Calculated properties

With r2SCAN molecular dynamics, we obtain for one impact of a neutral 50 eV Ar atom on hydrogen-terminated silicon (100) in the 2×1 reconstruction (one H at each end of every dimer) (incident at 55° from the normal, on a line that passes 1.74 Å from H 1.4 Å above the top and 0.54 Å from H 1.4 Å above the top, slab at 0 K) (remark: one trajectory, not a mean) a final KE of the retained atoms (t = 328 fs) of 11.30 eV, a potential energy change at the end of the simulation (328 fs) of 12.26 eV and an E_diss (damping into the surrounding solid, end of the 328 fs run) of 7.83 eV. With rev-vdW-DF2//r2SCAN+rVV10, we obtain for the reaction Zr(C2H5)2* + 2 F* → Zr vacancy + ZrF2(C2H5)2(g) at a top Zr atom (originally bonded to 6 F) on amorphous ZrF4 (a-ZrF4) (1.39 nm² slab cell) (remark: not checked against measurements; one site of one small amorphous model) a desorption energy of the volatile etch product of 2.51 eV. Calculations on a Zn atom (bonded to 5 O; 2.85 Å from the defect) at interstitial H (charge +1; as a hydroxyl; nearest metals Ga at 2.2 Å, Zn at 2.3 Å, Zn at 2.3 Å, Zn at 2.7 Å and Zn at 2.8 Å) in amorphous 1:3:6 indium-gallium-zinc oxide with r²SCAN (remark: not checked against measurements; a learned potential made the glass; includes a lasting rearrangement of the glass; without the cell's charged background, about 0.2 eV higher per unit of positive charge; with the core hole its sign may differ) yield an initial-state Zn 1s core-level shift (CLS) from the mean Zn binding energy in the defect-free film of 0.46 eV and an initial-state zinc 1s core-electron binding energy minus that of the same atom without the defect of 0.19 eV. With harmonic transition-state theory on r2SCAN+rVV10//rev-vdW-DF2, we obtain for cleavage of SiH2I2* into SiH2I* + I* on a C54-type TiSi2(111) slab terminated by Si and pre-covered by 5.9 I per nm² (slab cell with a surface area of 1.36 nm²) (remark: the same calculation in rev-vdW-DF2 missed its lab check on clean surfaces' barriers; the layer has a lower arrangement that the search missed; the surface itself rearranges) a base-10 logarithm of the forward reaction rate constant in s⁻¹ at 200 °C of -3.9, a base-10 logarithm of the forward reaction rate constant in s⁻¹ at 300 °C of -1.2, a base-10 logarithm of the forward reaction rate constant in s⁻¹ at 400 °C of 0.8 and a log10 of the reactive sticking probability at 300 °C, assuming no blocking by the layer of -14.0. Calculations on the reaction Hf-O + NH3 → Hf-NH2 + H-O of one molecule with one Hf-O bond in La2Hf2O7 in non-crystalline form (lowest identified by screening such bonds) with rev-vdW-DF2 on r2SCAN+rVV10 geometries (remark: barely checked against measurements; a learned potential made the glass; probably about 0.2 eV too low, to judge by coupled cluster on molecules; the search is unsure in glasses with a metal; the attacked bond doesn't fully break; a higher saddle may lie on the way) yield a TS energy (relative to the isolated molecule and bare glass) of 0.87 eV. With LAK on r2SCAN geometries, we obtain for a Zn atom (bonded to 4 O at 1.88 to 2.08 Å) in non-crystalline In-Zn oxide of metal composition In:Zn = 1:5 (undefected host, quenched structure no. 3) (remark: such values missed their lab check; a learned potential made the glass) a ⁶⁷Zn C_Q of 49.7 MHz. With r²SCAN, we obtain for Hf diffusion via vacancies in RuTi (space group Pm-3m, #221) (from substitutional Hf on the Ru sublattice plus an Ru vacancy, the most stable pair having Hf on an Ti site) (remark: a structure wasn't relaxed in its final electronic state) a Bader charge on Hf at the saddle point of 1.30 e, a magnetic moment of Hf at the transition state of 0.1 μB, a defect relaxation volume in the saddle-point configuration of 11.1 Å^3, a closest Hf-Ru contact in the saddle-point configuration of 2.46 Å and a closest Hf-Ti contact in the saddle-point configuration of 2.76 Å. Calculations on a C atom (bonded to 2 H and 2 C; one of 2 alike) of intact adsorbed BuNH2 on amorphous SiO2 with 4.1 F per nm² (coverage 0.69 per nm²) with PBEsol ΔSCF on r2SCAN+rVV10 geometries (remark: not checked against measurements; one small patch, and a learned potential made the glass; the surface is metastable, as it has a lower form) yield a core-level C 1s binding-energy shift (relative to C bonded to 2 H and 2 C in gaseous BuNH2, a mean over 2 such atoms) of 0.56 eV. With r²SCAN, we obtain for Sc_In in ordered In0.125Al0.875N (space group Cm, #8) (alloy with ordered site occupancies) a d_min(Sc–N), q = +1 of 2.01 Å, a magnitude of the Sc displacement from its lattice site for defect charge +1 of 0.01 Å, a d_min(Sc–N), q = 0 of 2.03 Å and a magnitude of the Sc displacement from its lattice site for defect charge 0 of 0.05 Å. With r2SCAN-D4/SMD//B3LYP-D4, we obtain for hydrolysis of Si(OSiH3)3–OH (a cluster mimicking SiO2) at the Si–O bond promoted by NH3(aq) (explicit solvation by 3 further H2O, 1 mol dm⁻³ etchant, by an associative mechanism) (remark: this method missed its lab check) an activation free energy at 25 °C (largest rise from the reactants or any earlier minimum) of 57.7 kJ mol⁻¹ and a base-10 logarithm of the per-bond Eyring rate in s⁻¹ at 25 °C and an etchant concentration of 1 mol L⁻¹ of 2.7. With HSE06, we obtain for the (Mg_Hf–Va_O) defect complex in ordered Hf0.5Zr0.5O2 (space group Pc, #7) (polar orthorhombic phase, Hf and Zr in alternate (001) planes, charge +1, spin 1/2, on the O site with 2 Hf and 1 Zr at a mean 2.11 Å, about C1 symmetry, nucleus: O with 2 Zr at 2.15 to 2.26 Å and 1 Mg at 2.21 Å, with the most spin) (remark: this charge is never the stable one) a ¹⁷O A-tensor eigenvalue of smallest magnitude of 77.2 MHz, an intermediate-magnitude principal value of the ¹⁷O hyperfine tensor of 78.8 MHz, an oxygen-17 hyperfine interaction tensor eigenvalue farthest from zero of -295 MHz and an A_iso^core(¹⁷O) of 106 MHz. Calculations on brittle cleavage along a (111) sheet of Cu solutes occupying Ir lattice sites in Ir (space group Fm-3m, #225) (Γ_Cu = 3.91 nm⁻² (1 per 4 primitive 2D cells), cell charge q = 0, cleaved between atomic planes spaced by 2.22 Å) with RPBE on rescaled r2SCAN geometries (remark: not checked against measurements) yield a Griffith work of fracture after relaxation (both fracture surfaces together) of 4.00 J/m^2. With r2SCAN+rVV10, we obtain for the etch step (*N)2SiF2 + F2(g) → (*N)SiF3 + *NF (F2 breaking the Si-N back bond; once the site has reacted with 1 HF) on amorphous Si3N4 terminated with 4.3 F atoms and 4.3 NH groups per nm² (at the silicon atom that originally has 1.58 and 1.58 Å Si-F bonds and 1.72 and 1.74 Å Si-N bonds, losing the 1.74 Å bond, 1.16 nm² per cell) (remark: not checked against measurements; its edge-sharing tetrahedra may be unusually reactive; one patch of a glass that a learned potential made; one site of one small amorphous model; the surface is metastable, as it has a lower form) a reaction energy from separated reactants to product of -3.75 eV. With transition-state theory on rev-vdW-DF2//r2SCAN+rVV10, we obtain for the etch step (*Ge)GeCl3 + HF(g) + H2O(g) → *GeH + GeCl3F(g) + H2O(g) (HF breaking the last Ge-Ge back bond, with H2O as the proton's relay) on hydrogen-terminated germanium (111) with one Ge-H bond per top-layer atom (A_cell = 1.25 nm²) (remark: r2SCAN+rVV10 missed its lab check on barriers) a log10(k/s⁻¹) for barrier crossing from the adsorbed state at 25 °C of -25.8, a log10(k/s⁻¹) for barrier crossing from the adsorbed state at 250 °C of -9.8 and a log10(k/s⁻¹) for barrier crossing from the adsorbed state at 600 °C of -1.2. Calculations on the hydrolytic cleavage in water of the silicon–fluorine bond on a halogen-etched silicon surface modeled as a Si(SiH3)3–F cluster (associative reaction in pure water with 6 more waters included explicitly) with r2SCAN-D4/SMD//B3LYP-D4 (remark: this method missed its lab check; in ωB97M-V/SMD it lies below a neighboring minimum, so is no barrier from that side) yield an activation free energy ΔG‡ from the isolated reactants to TS1 at 25 °C (H transfer with formation of the Si-O bond) of 47.8 kJ mol⁻¹. With r2SCAN+rVV10, we obtain for one triplet O2 molecule in a-SiO_x with x = 1.75 (simulation cell: Si40O70) (guest in the most stable position of one cell, its centre 3.26 Å from the nearest atom of the empty glass, nearest guest–host pair O–O at 3.21 Å) (remark: not checked against measurements; the glass is a bond-switching model; the search can miss sites where the gas takes an electron or reacts) a ΔE_sol (free gas → dissolved state, negative if exothermic) of -0.30 eV and a zero-point correction to the dissolution energy of 0.02 eV.